Simulation summary

InHg₂Se₃Br in P1, triclinic
functional: r²SCAN+rVV10
density: 6.73 g/cm3
atomization energy per atom: 2.43 eV atom⁻¹

BiTeI in Pnma
functional: r²SCAN+rVV10
conduction-band density of states effective mass: 0.91 m₀
smallest principal value of the conduction-band effective mass tensor: 0.21 m₀
electron effective mass in the heaviest direction: 0.54 m₀
energy of the next band above the CBM at the same k-point, relative to the CBM: 0.26 eV
density of states effective mass of holes m_dh: 1.87 m₀
smallest principal effective mass of holes: 0.60 m₀